{"formula": "clean (110) surface of tungsten", "case": "reaction Ru(tmm)(CO)3 → C7H5O3Ru* + H* (by C-H scission; Ru(tmm)(CO)3 = tricarbonyl(trimethylenemethane)ruthenium) at a full inhibitor layer of (dimethylamino)trimethylsilane (bound by SiMe3(NMe2) → SiC5H14N* + ½ H2; 2.0 per nm²), less one molecule per cell,, 1.48 nm² surface unit cell", "xc": "r²SCAN+rVV10", "reacting C-H distance at the transition state [Å]": 1.53, "reacting H-W distance at the transition state [Å]": 1.80, "reacting C-W distance at the transition state [Å]": 2.22}
{"formula": "clean (0001) surface of ruthenium", "case": "reaction Ru(EtCp)(dmpd) → C14H19Ru* + H* (by C-H scission; Ru(EtCp)(dmpd) = (2,4-dimethylpentadienyl)(ethylcyclopentadienyl)ruthenium) at a full inhibitor layer of acetylacetone (enol) (bound by Hacac → C5H7O2* + ½ H2; 2.5 per nm²), 1.57 nm² surface unit cell", "xc": "r²SCAN+rVV10", "remark": "the inhibitors move aside, over an unknown barrier", "reacting C-H distance at the transition state [Å]": 1.66, "reacting H-Ru distance at the transition state [Å]": 1.70, "reacting C-Ru distance at the transition state [Å]": 2.35}
{"formula": "clean (110) surface of molybdenum", "case": "reaction Ru(tmm)(CO)3 → C7H5O3Ru* + H* (by C-H scission; Ru(tmm)(CO)3 = tricarbonyl(trimethylenemethane)ruthenium) at a full inhibitor layer of pyridine (bound by pyridine → C5H4N* + ½ H2; 4.6 per nm²), 1.54 nm² surface unit cell", "xc": "r²SCAN+rVV10", "reacting C-H distance at the transition state [Å]": 1.54, "reacting H-Mo distance at the transition state [Å]": 1.96, "reacting C-Mo distance at the transition state [Å]": 2.42}